- HfMgSb(001) surface (P4/nmm, tetragonal), slab thickness = 22.0 Å: HSE12 N(E) within ~0.2 eV of EF 0.210 states/eV per atom
- ZnNi2Y(001) surface (Pmma, orthorhombic), slab thickness = 19.6 Å: r²SCAN N(E) within ~0.2 eV of EF 0.639 states/eV per atom